Calculated properties

a-In–Ga–Zn–O with cation ratio In:Ga:Zn = 2:3:1, In atom (neighbours O at 2.08, 2.13, 2.14, 2.25, 2.27 and 2.33 Å; nearest metal Ga at 3.18 Å; 4.26 Å from the defect) at an O vacancy holding one H (charge 0; as H on metal; the missing O was bonded to 1 In and 2 Ga; nearest metals In at 1.8 Å, Ga at 1.9 Å, Ga at 2.4 Å, Zn at 2.8 Å and In at 3.0 Å) by r2SCAN (remark: a learned potential made the glass; this form is never the stable one in HSE06) => spin-up minus spin-down s-electron count in the atomic PAW sphere 0.002 electrons, atomic p spin population (PAW sphere) 0.002 electrons, d-projected spin population within the atomic PAW sphere 0.001 electrons
a-In–Ga–Zn–O with cation ratio In:Ga:Zn = 1:1:2, O atom (neighbours Zn at 1.99 Å (which has 4 O), In at 2.07 Å (4 O), In at 2.17 Å (6 O); 2.83 Å from the defect) at an O vacancy (charge +1; the missing O was bonded to 2 In and 1 Ga; nearest metals In at 2.1 Å, Ga at 2.5 Å, In at 2.6 Å, Zn at 3.1 Å and In at 4.0 Å) by HSE06 on r2SCAN geometries (remark: a learned potential made the glass; this form is never the stable one in HSE06) => spin-up minus spin-down s-electron count in the atomic PAW sphere 0.006 electrons, atomic p spin population (PAW sphere) 0.050 electrons
amorphous Ga-Zn oxide (Ga:Zn = 1:1), Ga atom (neighbours O at 1.78, 1.86, 1.90 and 1.91 Å; nearest metal Ga at 2.76 Å; 4.15 Å from the defect) at an O vacancy (charge +1; the missing O was bonded to 1 Ga and 3 Zn; nearest metals Zn at 1.9 Å, Zn at 1.9 Å, Ga at 2.0 Å, Zn at 2.1 Å and Zn at 3.7 Å) by LAK on r2SCAN geometries (remark: a learned potential made the glass; this form is never the stable one in HSE06) => spin-up minus spin-down s-electron count in the atomic PAW sphere 0.007 electrons, atomic p spin population (PAW sphere) 0.007 electrons, d-projected spin population within the atomic PAW sphere 0.001 electrons
amorphous indium zinc oxide with an atomic In:Zn ratio of 1:2, Zn atom (neighbours O at 1.93, 1.97 and 1.99 Å; nearest metal Zn at 2.85 Å; 1.74 Å from the defect) with the most spin in its sphere at an O vacancy (charge +1; the missing O was bonded to 2 In and 1 Zn; nearest metals Zn at 1.7 Å, In at 2.1 Å, In at 2.1 Å, Zn at 2.9 Å and Zn at 3.2 Å) by r2SCAN (remark: a learned potential made the glass; this form is never the stable one in HSE06) => spin-up minus spin-down s-electron count in the atomic PAW sphere 0.035 electrons, atomic p spin population (PAW sphere) 0.040 electrons, d-projected spin population within the atomic PAW sphere 0.004 electrons
amorphous In-Ga oxide (In:Ga = 1:5), O atom (neighbours Ga at 1.86 Å (which has 3 O), In at 2.10 Å (6 O), In at 2.18 Å (5 O); 3.17 Å from the defect) at an O vacancy holding one H (charge 0; as H on metal; the missing O was bonded to 1 In and 2 Ga; nearest metals Ga at 1.8 Å, Ga at 2.0 Å, In at 2.1 Å, Ga at 3.6 Å and Ga at 3.6 Å) by HSE06 on r2SCAN geometries (remark: a learned potential made the glass; it may ionize in a larger cell; this form is never the stable one in HSE06) => spin-up minus spin-down s-electron count in the atomic PAW sphere 0.008 electrons, atomic p spin population (PAW sphere) 0.073 electrons
a-InGaZnO4, In atom (neighbours O at 2.06, 2.06, 2.11 and 2.14 Å; nearest metal Ga at 3.02 Å; 2.18 Å from the defect) at an O vacancy (charge +1; the missing O was bonded to 3 In; nearest metals In at 1.9 Å, In at 2.0 Å, In at 2.2 Å, Zn at 3.1 Å and In at 3.2 Å) by HSE06 on r2SCAN geometries (remark: a learned potential made the glass; it may ionize in a larger cell; this form is never the stable one in HSE06) => spin-up minus spin-down s-electron count in the atomic PAW sphere 0.009 electrons, atomic p spin population (PAW sphere) 0.004 electrons, d-projected spin population within the atomic PAW sphere 0.003 electrons
a-In–Ga–Zn–O with cation ratio In:Ga:Zn = 4:2:3, O atom (neighbours Ga at 1.86 Å (which has 3 O), In at 2.10 Å (5 O), In at 2.32 Å (5 O), In at 2.54 Å (6 O); 2.24 Å from the defect) at an O vacancy (charge +1; the missing O was bonded to 2 In and 1 Ga; nearest metals Ga at 1.7 Å, In at 2.0 Å, In at 2.1 Å, In at 3.1 Å and Ga at 3.2 Å) by HSE06 on r2SCAN geometries (remark: a learned potential made the glass; this form is never the stable one in HSE06) => spin-up minus spin-down s-electron count in the atomic PAW sphere 0.008 electrons, atomic p spin population (PAW sphere) 0.044 electrons
amorphous gallium zinc oxide with an atomic Ga:Zn ratio of 5:1, Ga atom (neighbours O at 1.82, 1.84 and 1.86 Å; nearest metal Ga at 2.77 Å; 1.89 Å from the defect) at an O vacancy (charge +1; the missing O was bonded to 2 Ga and 1 Zn; nearest metals Ga at 1.9 Å, Ga at 1.9 Å, Zn at 2.6 Å, Ga at 3.1 Å and Ga at 3.3 Å) by LAK on r2SCAN geometries (remark: a learned potential made the glass; this form is never the stable one in HSE06) => spin-up minus spin-down s-electron count in the atomic PAW sphere 0.041 electrons, atomic p spin population (PAW sphere) 0.076 electrons, d-projected spin population within the atomic PAW sphere 0.018 electrons